{"formula": "amorphous oxide of In and Zn in the atomic ratio 1:5", "case": "Zn atom (bonded to 4 O; 3.45 Å from the defect) at an O vacancy (charge +2; the missing O was bonded to 4 Zn; nearest metals Zn at 2.1 Å, Zn at 2.4 Å, Zn at 2.5 Å, Zn at 3.1 Å and Zn at 3.2 Å)", "xc": "LAK on r²SCAN geometries", "remark": "such values missed their lab check; a learned potential made the glass; includes a lasting rearrangement of the glass", "nuclear quadrupole coupling constant C_Q of ⁶⁷Zn [MHz]": -14.8}
{"formula": "amorphous oxide of Ga and Zn in the atomic ratio 1:2", "case": "Zn atom (bonded to 4 O; 4.00 Å from the defect) at an O vacancy (charge 0; the missing O was bonded to 1 Ga and 2 Zn; nearest metals Zn at 1.3 Å, Ga at 1.6 Å, Zn at 1.7 Å, Zn at 3.4 Å and Ga at 3.5 Å)", "xc": "LAK on r²SCAN geometries", "remark": "such values missed their lab check; a learned potential made the glass", "nuclear quadrupole coupling constant C_Q of ⁶⁷Zn [MHz]": -23.3}
{"formula": "amorphous oxide of Ga and Zn in the atomic ratio 2:1", "case": "Zn atom (bonded to 4 O; 3.56 Å from the defect) at an O vacancy holding two H (charge 0; as two H on metals; the missing O was bonded to 2 Ga and 1 Zn; nearest metals Ga at 1.7 Å, Ga at 1.9 Å, Zn at 2.0 Å, Zn at 3.0 Å and Ga at 3.1 Å)", "xc": "HSE06 on r²SCAN geometries", "remark": "such values missed their lab check; a learned potential made the glass", "nuclear quadrupole coupling constant C_Q of ⁶⁷Zn [MHz]": -23.9}
{"formula": "amorphous Ga-Zn oxide (Ga:Zn = 1:1)", "case": "Zn atom (bonded to 4 O; 3.90 Å from the defect) at an O vacancy (charge +2; the missing O was bonded to 2 Ga and 1 Zn; nearest metals Zn at 2.5 Å, Ga at 2.9 Å, Ga at 2.9 Å, Zn at 2.9 Å and Ga at 3.1 Å)", "xc": "r2SCAN", "remark": "such values missed their lab check; a learned potential made the glass; includes a lasting rearrangement of the glass", "nuclear quadrupole coupling constant C_Q of ⁶⁷Zn [MHz]": 35.6, "quadrupolar asymmetry": 0.22}
{"formula": "amorphous In-Ga-Zn oxide (In:Ga:Zn = 2:1:3)", "case": "Zn atom (bonded to 4 O; 3.72 Å from the defect) at an O vacancy holding two H (charge +2; as one H on metal and a hydroxyl; the missing O was bonded to 3 In and 1 Zn; nearest metals In at 2.0 Å, Zn at 2.3 Å, In at 2.4 Å, In at 2.8 Å and Zn at 2.8 Å)", "xc": "LAK on r²SCAN geometries", "remark": "such values missed their lab check; a learned potential made the glass", "nuclear quadrupole coupling constant C_Q of ⁶⁷Zn [MHz]": 44.1}
{"formula": "InGaZnO₄ quenched into the amorphous state at 3 K ps⁻¹", "case": "Zn atom (bonded to 4 O; to 5 O without the defect; 2.31 Å from the defect) at an O vacancy holding one H (charge +1; as H on metal; the missing O was bonded to 2 In and 2 Zn; nearest metals Zn at 1.9 Å, In at 2.0 Å, Zn at 2.3 Å, In at 2.4 Å and Ga at 3.4 Å)", "xc": "r2SCAN", "remark": "such values missed their lab check; a learned potential made the glass", "nuclear quadrupole coupling constant C_Q of ⁶⁷Zn [MHz]": 26.5, "quadrupolar asymmetry": 0.38}
{"formula": "amorphous oxide of In and Zn in the atomic ratio 1:2", "case": "Zn atom (bonded to 3 O; to 4 O without the defect; 1.70 Å from the defect) at an O vacancy (charge 0; the missing O was bonded to 4 Zn; nearest metals Zn at 1.4 Å, Zn at 1.6 Å, Zn at 1.7 Å, Zn at 2.3 Å and Zn at 3.1 Å)", "xc": "r2SCAN", "remark": "such values missed their lab check; a learned potential made the glass", "nuclear quadrupole coupling constant C_Q of ⁶⁷Zn [MHz]": 35.8, "quadrupolar asymmetry": 0.23}